| crystal | system | method | remark | activation energy with respect to the adsorbed reactant [eV] | ΔE‡ measured from the infinitely separated reactants [eV] | activation energy of the reverse reaction starting from the adsorbed products [eV] | overall kinetic barrier for reaction and desorption (largest cumulative climb between any state and a later one) [eV] |
|---|---|---|---|---|---|---|---|
| OH-terminated α-cristobalite SiO₂(101), 4.9 single SiOH/nm² | reaction O-SiMe2(NMe2)* + H → O-SiMe2(NMeCH2)* + H2 (hydrogen abstraction by a radical; following O-H* + SiMe2(NMe2)2 → O-SiMe2(NMe2)* + HNMe2; the grafted Si is bonded to one O of the surface), lateral cell area of 1.63 nm² | ωB97M-V//r2SCAN+rVV10 with a CCSD(T) cluster correction | not checked against measurements | 0.28 | 0.36 | 0.74 | 0.36 |